Computed values

Within r2SCAN, a neutral missing Sn atom in Y6CoSn2 in P31m, #157 (27-atom host supercell, chemical potentials taken from the elemental phases) is found to have a formation energy E_f of 3.19 eV.

MoGeO4 in I41md was studied in LDA (remark: doubtful: it includes the strain energy of another functional's geometry), where its ΔEf equals -2.03 eV per atom.

A Pb dopant on a Sn site in Y6NiSn2 in P-62m, #189 (1 of 6 replaced) was studied in TM, where its N(E) within ~0.4 eV of EF equals 1.327 states/eV per atom.

Cs3K2AuAs2 in R-3m, #166 was studied in PBEsol (remark: doubtful), where its harmonic mean of the directional hole effective masses equals 1.006 mₑ.